initially bare Si(100), with buckled dimers (p(2×2)), after adding 10.2 Cl per nm², one impact of a neutral 25 eV Ar atom, incident along the normal, on a line that passes 1.55 Å from Cl 0.7 Å below the top and 1.81 Å from Cl 1.9 Å below the top, slab at 0 K, at the moment of the greatest force on the projectile by PBEsol on r²SCAN geometries (remark: not checked against measurements; one trajectory, not a mean) => P.E. w.r.t. the resting slab and a non-interacting projectile 6.46 eV
amorphous InGaZnO4 (cooled at 3 K/ps), O vacancy (charge +1; the missing O was bonded to 1 In, 1 Ga and 2 Zn; nearest metals Ga at 1.9 Å, Zn at 2.0 Å, Zn at 2.3 Å, In at 2.5 Å and Zn at 3.0 Å) by HSE06 (remark: not checked against measurements; a learned potential made the glass) => energy above the average of the two neighbouring charge states (positive values indicate a form that is never stable) 0.87 eV
originally adsorbate-free amorphous Al$_{2}$O$_{3}$ following oxygen-to-fluorine exchange (7.2 O removed per nm², 2 F added per O removed), 1.11 nm² supercell by HSE06//r²SCAN+rVV10 (remark: a rebuilt layer, which a real surface needn't reach; one patch of a glass that a learned potential made; the slab may be too thin) => highest occupied state of the slab's upper half relative to the vacuum level -9.49 eV, conduction band edge of the slab's upper half on the absolute (vacuum) scale -3.03 eV
Ru (space group P63/mmc), H migration by the interstitial mechanism, no tunneling, in the fastest direction, along [001], under 1 bar of H2, as if the solution stayed dilute and no compound formed by r²SCAN+rVV10 + harmonic transition-state theory on rescaled r²SCAN geometries and vibrations (remark: the same calculation in r2SCAN missed its lab check on activation energies) => common logarithm of the permeability coefficient in atoms per metre per second at 100 °C 7.7, common logarithm of the permeability coefficient in atoms per metre per second at 400 °C 12.8, common logarithm of the permeability coefficient in atoms per metre per second at 800 °C 15.2
gas-phase reaction HfCp(NMe2)3 + NH3 → Hf(NH2)(NMe2)3 + CpH by PBE0-D3(BJ) (remark: not checked against measurements; the barrier from the reactants' complex may be much higher) => ΔH‡ (298 K), one step, relative to separated reactants 108.4 kJ/mol, entropy of activation at 298 K and 1 bar (elementary step, from separated reactants) -148 J/(mol K)
CH$_{3}$N* dissociation to CH$_{2}$N* and H* on the Mo/N termination of β-Mo$_{2}$N(001) by r²SCAN+rVV10//rev-vdW-DF2 (remark: the same calculation in rev-vdW-DF2 missed its lab check) => E$_{a}$ from the adsorbed reactant 0.39 eV
SO$_{2}$ adsorbed at the fluorinated ($\bar{1}$11) face of monoclinic HfO$_{2}$, 18.3 F per square nanometre, coverage 0.76 × 10¹⁴ cm⁻², molecular state by HSE06-D3//r²SCAN+rVV10 (remark: not checked against measurements; the surface is metastable, as it has a lower form; a bond of the surface opens) => E$_{ad}$ (negative values indicate attraction to the surface) -0.70 eV
gaseous Sn(NMe2)4 by PBE0-D3(BJ) => dipole moment μ 0.00 D, HOMO energy, E$_{HOMO}$ -5.77 eV, calculated frontier orbital energy gap 5.50 eV, zero-point energy (ZPE) 857.6 kJ/mol, molar entropy under standard conditions of pressure, 298 K 597 J/(mol K), strongest IR band position (harmonic) 2955 cm-1
clean Cu(111) versus NH$_{2}$-terminated AlN(0001) with one quarter of the top Al atoms carrying NH$_{3}$ instead, initial uptake of HfCl4 after the inhibitor 3-hexyne (100 Pa; a layer with a one-molecule gap in each cell wherever it stays), 10 Pa precursor partial pressure by transition-state theory on optB88-vdW//r²SCAN+rVV10 (no better than guessing on published processes) (remark: r2SCAN+rVV10 missed its lab check on sticking probabilities; first steps on ideal surfaces, not a film's selectivity; the limits are for a further step that takes 1 s or no time; this approach missed its lab check on selectivity) => lower limit of log_10[R$_{uptake}$(Cu(111))/R$_{uptake}$(AlN)] at 150 °C -8.0, lower limit of log_10[R$_{uptake}$(Cu(111))/R$_{uptake}$(AlN)] at 250 °C -9.3, lower limit of log_10[R$_{uptake}$(Cu(111))/R$_{uptake}$(AlN)] at 350 °C -9.6, upper limit of log10 of the uptake rate on Cu(111) over that on AlN at 150 °C 0.0, upper limit of log10 of the uptake rate on Cu(111) over that on AlN at 250 °C 0.3, upper limit of log10 of the uptake rate on Cu(111) over that on AlN at 350 °C 0.9
single Ti atom on freestanding pristine monolayer 1H-NbS$_{2}$ by r²SCAN+rVV10 on rev-vdW-DF2 geometries (remark: not checked against measurements; noisy, as this method makes the sheet falsely magnetic) => energy barrier for passing through the monolayer from the landing site 3.45 eV
amorphous Si$_{3}$N$_{4}$ with surface densities of 4.3 NH$_{2}$ and 4.3 NH per nm², (cyclopentadienyl)tris(dimethylamido)hafnium adsorbed on a full inhibitor layer of benzenethiol (bound by PhSH + NH2* → C6H5S* + NH3; 3.4 per nm²), less one molecule per cell,, surface cell area 1.16 nm² by transition-state theory on ωB97M-V//r²SCAN+rVV10 (remark: not checked against measurements; one patch of a glass that a learned potential made; the slab has a lower form; with estimated vibrations) => activation energy of non-dissociative desorption at 250 °C (Arrhenius) 0.88 eV, log10 k$_{des}$ (k$_{des}$ in s⁻¹) for desorption of the intact molecule at 150 °C 8.7, log10 k$_{des}$ (k$_{des}$ in s⁻¹) for desorption of the intact molecule at 250 °C 10.7, log10 k$_{des}$ (k$_{des}$ in s⁻¹) for desorption of the intact molecule at 350 °C 12.0
dissociative electron attachment to gas-phase HfFCl yielding HfF⁻ + Cl by r²SCAN-D4//ωB97X-D3(BJ) (remark: not checked against measurements) => thermodynamic threshold (T = 0 K) 4.91 eV